First-principles data

Q: What does DFT-r2SCAN give for Li_{Nb} in NbRh (P4/mmm) (on 1 of 16 sublattice sites) (remark: doubtful)?
A: The substitutional energy is 0.73 eV.

Task: estimate the OFR2 result for W substituting for Ti in Zr3Ti2Sb3 (P63/mcm) (1 in 8) (remark: doubtful: it includes the strain energy of another functional's geometry).
Answer: substitutional energy 2.03 eV

Q: What does DFT-r2SCAN give for Sn substituting for Al in NbCo3Ni3Al (Amm2) (1 in 4)?
A: The substitutional energy is 1.33 eV.

Q: What does SevenNet-l3i5+D3(BJ) (machine-learned potential) give for Se_{Te} (3-fold site) in In2Te3 (indium(III) telluride) (Cm) (on 1 of 21 sublattice sites)?
A: The substitutional energy is -0.32 eV.

Q: What does r²SCAN+SOC give for Sn substituting for Al (15-fold site) in Nb3CrAl2C2 (P3m1) (1 in 8)?
A: The substitutional energy is 0.52 eV.

Q: What does DFT-r2SCAN give for Pb_{Sn} in Zr5Sn3C (P6_3/mcm) (on 1 of 12 sublattice sites)?
A: The substitutional energy is 0.61 eV.

Task: estimate the r²SCAN-L result for Hf_{Y} in La5Y3Sb8 (R-3m) (on 1 of 6 sublattice sites) (remark: doubtful: it includes the strain energy of another functional's geometry).
Answer: substitutional energy 1.78 eV

Q: What does DFT-PBEsol give for Ga_{Cu} in tetragonal spinel copper chromite (on 1 of 4 sublattice sites)?
A: The substitutional energy is -2.09 eV.

Task: estimate the DFT-PBEsol result for Ca_{Sr} (site 1 of 2) in ordered Ba0.25Sr0.75TiO3 (P4/mmm) (on 1 of 6 sublattice sites).
Answer: substitutional energy 0.40 eV

Q: What does DFT-PBEsol give for As_{S} (site 3 of 5) in MgPb2Sn2S5 (R3m) (on 1 of 15 sublattice sites)?
A: The substitutional energy is 1.61 eV.

Task: estimate the r²SCAN+SOC result for Zr_{Hf} (8-fold site) in Hf5Ir3 (P6_3/mcm) (on 1 of 20 sublattice sites) (remark: doubtful: it includes the strain energy of another functional's geometry).
Answer: substitutional energy 0.12 eV

Task: estimate the PET-OMat-S (machine-learned potential) result for In substituting for Ge in SrSnGeO5 (C2/c) (1 in 4).
Answer: substitutional energy 2.94 eV

Q: What does DFT-PBEsol give for Cl_{S} (site 3 of 5) in a sheet of ordered Hf0.5Zr0.5S1.25Te0.75 (on 1 of 15 sublattice sites)?
A: The substitutional energy is -0.40 eV.

Task: estimate the PET-MAD-S 1.6 (machine-learned potential) result for Lu_{Y} in ordered YSc1.5In1.5N4 (C2/m) (on 1 of 4 sublattice sites).
Answer: substitutional energy -0.47 eV

Task: estimate the DFT-r2SCAN result for Cu_{Pt} in orthorhombic platinum silicide (on 1 of 16 sublattice sites).
Answer: substitutional energy 1.61 eV

Q: What does DFT-r2SCAN give for Na_{Sn} in Sr2SnO4 (strontium orthostannate) (P4_2/ncm) (on 1 of 4 sublattice sites) (remark: doubtful)?
A: The substitutional energy is 6.98 eV.